Within r²SCAN+rVV10, Bi6ThTcO8(NO3)8 [Cm] is found to have a formation energy from the elements of -0.88 eV per atom.

Within r2SCAN, V3Re4N6 [P-6m2, hexagonal] is found to have a formation energy from the elements of -0.63 eV per atom.

Within r²SCANh, In12Ga11Ge2P23 [Amm2] (no spin) is found to have a formation energy from the elements of -0.40 eV per atom.

Ag2CdSiS4 [Pmn2_1, orthorhombic] was studied in r2SCAN, where its formation energy from the elements equals -0.58 eV per atom.

Within r2SCAN, RbCuTe [P6_3/mmc, hexagonal] is found to have a formation energy from the elements of -0.69 eV per atom.

olivine-type LiInSiO4 was studied in r2SCAN, where its formation energy from the elements equals -2.50 eV per atom.

LiNb7O12 [P2_1/c, monoclinic] was studied in r2SCAN, where its formation energy from the elements equals -2.59 eV per atom.

Within r2SCAN, BaLaO [P4/nmm, tetragonal] is found to have a formation energy from the elements of -2.03 eV per atom.

Within r2SCAN, Hf6IrGa2 [P-62m, hexagonal] is found to have a formation energy from the elements of -0.54 eV per atom.

V5B6 [Pmma, orthorhombic] was studied in r2SCAN, where its formation energy from the elements equals -0.89 eV per atom.

Al2S3 [Cc, monoclinic] was studied in r2SCAN, where its formation energy from the elements equals -1.24 eV per atom. Experiment gives Al2S3 (P61) a formation enthalpy of -724 kJ/mol (single crystal, 298 K).

CaCrTeO6 [P-31c, trigonal] was studied in r2SCAN, where its formation energy from the elements equals -2.05 eV per atom.

Within r2SCAN, KCuHfSe3 [P2_1/m, monoclinic] is found to have a formation energy from the elements of -1.26 eV per atom.

tavorite Fe(SO4)F [C2/c, monoclinic] was studied in HSE06, where its formation energy from the elements equals -1.74 eV per atom.

Within r²SCAN+rVV10, Hg4GeTe5 [P2_1, monoclinic] is found to have a formation energy from the elements of -0.07 eV per atom.

ScZr4N4 [I4/m, tetragonal] was studied in r2SCAN, where its formation energy from the elements equals -1.79 eV per atom.

Within HSE06, Cu2In2SiS6 [Cc, monoclinic] is found to have a formation energy from the elements of -0.63 eV per atom.

Within r2SCAN, Ca2InNb3O10 [P2_1, monoclinic] is found to have a formation energy from the elements of -2.90 eV per atom.

Within r2SCAN, Cu2NiGe [P4/mmm] is found to have a formation energy from the elements of -0.05 eV per atom.

Within r²SCAN+rVV10, BiI3-type VBr3 is found to have a formation energy from the elements of -1.16 eV per atom. Experiment gives it a formation enthalpy of -433.5 kJ/mol (298 K).

NbSe [I4_1md, tetragonal] was studied in r²SCAN+rVV10, where its formation energy from the elements equals -0.72 eV per atom.

SrCuSb [P6_3/mmc, hexagonal] (spin-unpolarized) was studied in r²SCAN+rVV10, where its formation energy from the elements equals -0.83 eV per atom.

Within r2SCAN, SnSiO3 [P2/c, monoclinic] is found to have a formation energy from the elements of -2.34 eV per atom.

Cu2NiO4 [C2/c, monoclinic] was studied in r²SCAN+U+rVV10, where its formation energy from the elements equals -0.78 eV per atom.

Within r²SCAN+rVV10, CdSiAs2 [P-4m2, tetragonal] is found to have a formation energy from the elements of -0.09 eV per atom. As measured, CdSiAs2 (I-42d) has a formation enthalpy of -74.5 kJ/mol, or -0.193 eV/atom.

La3CoGa2 [P4/mmm, tetragonal] was studied in r2SCAN, where its formation energy from the elements equals -0.39 eV per atom.

Within r2SCAN, Mg9Te2Se5S2 [Pmn21] is found to have a formation energy from the elements of -1.39 eV per atom.

Within r2SCAN, Ba3Nb2O7(O2) [Cm, monoclinic] is found to have a formation energy from the elements of -2.91 eV per atom.

Li6SrMg4Si2Te2Se2 [R-3m, rhombohedral] was studied in r2SCAN, where its formation energy from the elements equals -0.99 eV per atom.

Ti9C6Bi2 [C2/m, monoclinic] was studied in r2SCAN, where its formation energy from the elements equals -0.82 eV per atom.

Within r2SCAN, Ni7Pt4 [P-1] is found to have a formation energy from the elements of -0.08 eV per atom.

SnTe3 [P4/nmm, tetragonal] was studied in r2SCAN, where its formation energy from the elements equals -0.07 eV per atom.